Calculated properties

Formula; System; Method; Remark; Result
pristine RuAl(110); ordered monolayer of the alcohol C12H26O (R-OH → RO* + ½ H2, R = dodecyl), 3.99 molecules per nm², 1 per cell; r2SCAN+rVV10 on rev-vdW-DF2 geometries; "not checked against measurements; r2SCAN+rVV10's magnetism here may be an artefact"; "energy of reaction per attached molecule starting from the unfunctionalised substrate and the gas (negative if downhill) -2.07 eV; bare-substrate work function 4.80 eV"
pristine Au(111); ordered monolayer of the thiol C11H24OS (R-SH → RS* + ½ H2, R = 11-hydroxyundecyl), 3.92 molecules per nm², 2 per cell; BEEF-vdW on rev-vdW-DF2 geometries; "not checked against measurements; without the metal adatoms that real thiolates bind; without the herringbone reconstruction"; energy of reaction per attached molecule starting from the unfunctionalised substrate and the gas (negative if downhill) -0.77 eV